crystal & system & method & remark & Fe-C distance (center to ligand) [Å] & Fe-N distance [Å] & C-Fe-C angle [degrees] & C-Fe-N angle [degrees] \\
\hline
gaseous Fe(CO)2(NO)⁻ & singlet, anion of: dicarbonyl(nitrosyl)iron & ωB97X-D3(BJ) & a ground state's spin is unsure & 1.801 & 1.755 & 96 & 132 \\
gaseous Fe(CO)3(NCMe) & name: (acetonitrile)tricarbonyliron & ωB97X-D3(BJ) & - & 1.840 & 2.005 & 98 & 119 \\